Computed values

PdNiOSe [Cm, #8] was studied in GGA-PBEsol, where its density of states within about 0.4 eV of the Fermi energy equals 0.602 states/eV per atom.

Within GGA-PBEsol, Mn2RuNbO6 (manganese ruthenium niobium oxide) [R3, #146] (remark: not the ground state) is found to have a calculated E_gap of 0.00 eV.

columbite TiO2 (-0.8% uniaxial strain along [001]) was studied in GGA-PBEsol, where its largest O–ligand distance in the first coordination shell equals 2.089 angstrom and its strain averaged over the two transverse directions equals 0.269 %.

Within PET-OMat-S (machine-learned potential), KOs2S6 (potassium osmium sulfide) [Fd-3m, #227] (at 4 GPa) is found to have a volume of 23.0 Å³/atom.

LiCdF3 (lithium cadmium fluoride) [Pm-3m, #221] was studied in BLYP, where its calculated E_gap equals 2.68 eV.

Within GGA-PBEsol, YIn2 [P4/nmm] is found to have a density of states within about 0.4 eV of the Fermi energy of 0.580 states/eV per atom.

Within PW91, Cd2AsCl [P3m1] (-1% uniaxial strain along [0001]) (remark: without LO-TO splitting) is found to have a top zone-centre optical mode of 203 cm^-1.

Hf3TiN4 [Imm2] was studied in r²SCAN, where its volume equals 11.1 Å³/atom.